Simulation summary

[ωB97M-V//ωB97X-D3(BJ)] ligand-exchange intermediate for HfF4(g) + AlCl3(g) → HfClF3(g) + AlCl2F(g), total spin 0, having both the existing and the new bonds (remark: not checked against measurements): enthalpy at 298 K with respect to the infinitely separated reactants = -131.6 kJ mol⁻¹
[r²SCAN-D4//ωB97X-D3(BJ)] dissociative attachment of an electron to an isolated Ge(CF3) molecule yielding CF3⁻ and atomic Ge (remark: not checked against measurements; an atom's spin-orbit lowering may be too small): thermodynamic threshold energy at 0 K = 0.95 eV
[rev-vdW-DF2] MoO2(HCl)NCl adsorbed on Mo/N-terminated β-Mo2N(001) (remark: some starts fell apart, so it may be short-lived): total net Bader charge summed over the adsorbate atoms = -1.85 e, ΔΦ upon adsorption (1 adsorbate per 1.08 nm²) = 0.55 eV, largest harmonic frequency of the adsorbed species = 2603 cm^-1
[DFT (r2SCAN)] amorphous In-Ga-Zn-O (In:Ga:Zn = 4:2:3), In atom (with a share of the trapped electrons; neighbours O at 2.11, 2.18, 2.21 and 2.38 Å; nearest metal Ga at 2.76 Å; 3.03 Å from the defect) at interstitial H (charge -1; as a hydroxyl; nearest metals Zn at 2.7 Å, Ga at 2.7 Å, Zn at 2.7 Å, In at 2.8 Å and In at 3.0 Å) (remark: such values missed their lab check, which had only other elements; a learned potential made the glass; metals trap two of the electrons, and in HSE06 such forms are almost never as stable as charge +1; includes a lasting rearrangement of the glass; the sign means little, as η is near 1): QCC C_Q for In-115 = 206 MHz, EFG tensor asymmetry = 0.97
[DD-r²SCAN] monoclinic HfO2, substitutional selenium impurity at the oxygen site (SeO), O site type: 4 × Hf at mean 2.20 Å, spin polarization 0 μB at q = +4 and 1 μB at q = +3, metastable minimum used for q = +3 (remark: it has rearranged away from the named sites; one charge is never the lowest (negative U); an unsure charge correction; such barriers missed their lab check, and real ones can be far lower): Marcus activation energy for electron capture by the defect in charge state +4 = 0.24 eV
[DFT (r2SCAN)] amorphous In-Ga-Zn-O (In:Ga:Zn = 1:1:2), H atom (of a hydroxyl; nearest O at 0.986 and 2.01 Å; its O has Zn at 1.97 Å (which has 4 O), Zn at 2.05 Å (4 O), In at 2.31 Å (5 O)) at interstitial H (charge -1; as a hydroxyl; nearest metals Zn at 2.4 Å, Zn at 2.4 Å, Zn at 2.5 Å, Ga at 2.8 Å and In at 3.0 Å) (remark: such values missed their lab check, which had only other elements; a learned potential made the glass; it may ionize in a larger cell; metals trap two of the electrons, and in HSE06 such forms are almost never as stable as charge +1): ²H quadrupole coupling constant C_Q = 0.238 MHz, EFG tensor asymmetry = 0.03
[DFT (r2SCAN)] amorphous In-Ga-Zn oxide (In:Ga:Zn = 3:1:1), O atom (bonded to 2 In and 2 Zn; 3.57 Å from the defect) at an O vacancy holding one H (charge +1; as H on metal; the missing O was bonded to 1 In and 3 Zn; nearest metals In at 2.0 Å, Zn at 2.1 Å, Zn at 2.2 Å, Zn at 2.7 Å and Zn at 3.2 Å) (remark: not checked against measurements; a learned potential made the glass; without the cell's charged background, about 0.2 eV higher per unit of positive charge; with the core hole its sign may differ): ΔE_B(O 1s, initial state) with respect to the pristine-film O average = 0.14 eV, initial-state chemical shift of the O 1s XPS binding energy from the same atom's defect-free value = 0.11 eV
[ωB97M-V/SMD//B3LYP-D4] Hf-N scission by HCl at an oxidized Hf nitride surface (aqueous, cluster model Hf(OH)3-NH2), with 3 extra waters treated explicitly, 1 mol L⁻¹ preassembled etchant, metal first coordinates the incoming group (remark: this method missed its lab check; includes the metal's uptake of water; the metal may hold too few waters): electronic energy ΔE of the prereaction complex referenced to the free reactants = -219.4 kJ mol⁻¹, electronic energy of the Hf–Cl bond-forming first transition state with respect to the separated reactants = -191.0 kJ mol⁻¹, ΔE_el of the intermediate vs. separated reactants (scissile bond intact, new non-aqua ligand on the metal) = -221.7 kJ mol⁻¹, electronic energy ΔE_el of the second TS (H transfer with rupture of the Hf–N bond) referenced to the infinitely separated reactants = -152.0 kJ mol⁻¹, relative electronic energy of the product complex (separated reactants set to zero) = -220.2 kJ mol⁻¹
[r²SCAN+rVV10] tetragonal (P42/nmc) ZrO2 doped with 6.25 at.% Ce (cation basis), lattice-matched to the polar phase's (111) plane under -1% biaxial strain, own minimum-energy orientation, cation disorder from a single Zr30Ce2O64 SQS: ECN(Ce) = 7.6, mean Ce bond length = 2.290 Å, ECN(Zr) = 6.7, mean Zr bond length = 2.156 Å, ECN(O) = 3.4, mean O bond length = 2.164 Å
[PBEsol ΔSCF on r²SCAN+rVV10 geometries] amorphous Al2O3 surface at a coverage of 7.2 F atoms per nm², surface Al atom (bonded to 2 F and 2 O, and to O of the adsorbate; 1.2 Å below the adsorbate-free surface's top heavy atom) beside adsorbed atomic O, surface coverage 0.90 nm⁻² (remark: its lab check passed, but had no case like this; one small patch, and a learned potential made the glass; the surface is metastable, as it has a lower form; its calibration, in a metal, may not carry over; a bond of the surface opens): BE(Al 2p3/2) relative to E_vac of the surface prior to adsorption (single-line experimental calibration) = 80.30 eV
[hybrid DFT (HSE06)] hydrogen interstitial close to the amorphous HfO2/amorphous InGaZn4O7 interface, 0.5 Å from interface 2 in a-InGaZn4O7, bonded to 1 O for q = +1 and to 2 Zn for q = -1 (remark: one site in one model; one charge is only metastable; the glass itself may hold the carrier; its depth differs with its charge; this method missed its lab check): thermodynamic charge-state transition energy (+1/-1) measured from the valence band top of amorphous InGaZn4O7 = 3.32 eV, separation between the amorphous InGaZn4O7 conduction-band edge and the +1/-1 trap level, E_C − E_t = -0.84 eV, thermodynamic charge-state transition energy (+1/-1) measured from the valence band top of amorphous HfO2 = 3.34 eV, separation between the amorphous HfO2 conduction-band edge and the +1/-1 trap level, E_C − E_t = 2.22 eV
[scalar-relativistic CCSD(T)] S–Zr pair (neutral atoms, isolated), lowest-energy state found, with respect to the isolated atoms (remark: not checked against measurements; less sure, as one determinant describes the pair poorly): pair interaction energy at an interatomic distance of 1.1 Å = 75.58 eV, pair interaction energy at an interatomic distance of 1.2 Å = 48.63 eV
[transition-state theory on HSE06-D3(BJ)//r²SCAN+rVV10] methylated a-SiO2 (SiOCH model) with 2.8 Si-CH3 and 1.4 OH per nm², reaction OH* + BuPO3H2 → O2P(OH)Bu* + H2O (BuPO3H2 = butylphosphonic acid), in-plane cell area 1.45 nm², pressure of the gas 10 Pa (remark: r2SCAN+rVV10 missed its lab check on sticking probabilities; one patch of a glass that a learned potential made; the slab may have a lower form): log10 of the net rate per site in s⁻¹ at 150 °C, ignoring competing reactions = 1.1, log10 of the net rate per site in s⁻¹ at 250 °C, ignoring competing reactions = 0.4, log10 of the net rate per site in s⁻¹ at 350 °C, ignoring competing reactions = -0.2, log10 of the net rate per site in s⁻¹ at 450 °C, ignoring competing reactions = -0.7
[HSE06 on r²SCAN+rVV10 geometries] 2H-phase MoSe2 (P63/mmc) with 6.25% substitution of N for Se (dopant density 2.0×10²¹ cm⁻³), bulk layered host at its undoped r2SCAN+rVV10 lattice constants, regularly spaced neutral dopants, without spin-orbit effects (remark: not checked against measurements; its carriers are neither clearly free nor bound; the valence band edge is ill-defined): doping shift ΔE_v of the lowest-energy component of the split VB edge = -0.385 eV, spectral weight in the lowest-energy level arising from valence band edge splitting = 58 %, ΔE on doping of the 2nd-lowest split VBM level = 1.396 eV, spectral weight carried by the second-lowest component of the split valence band maximum = 30 %
[r²SCAN+rVV10] cubic rocksalt (B1) GaN with 8.33% scandium substitution on the cation sublattice, stress-free, Ga44Sc4N48 SQS supercell, one configuration: ECN(Ga) = 6.0, mean Ga bond length = 2.110 Å, ECN(Sc) = 6.0, mean Sc bond length = 2.187 Å, ECN(N) = 6.0, mean N bond length = 2.116 Å
[ωB97M-V/SMD//B3LYP-D4 with no outer waters] aqueous [Cu(C2H3O2)2(H2O)3], square pyramidal, doublet, ligand bound by 2 carboxyl O; ligand, in any protonation state: acetate: Cu IAO atomic charge = 1.42 e, mean intrinsic atomic orbital charge per acetate ligand = -0.72 e, average IAO charge per water ligand = 0.01 e, highest IAO charge on any H atom = 0.425 e, unpaired spin population on the Cu atom = 0.76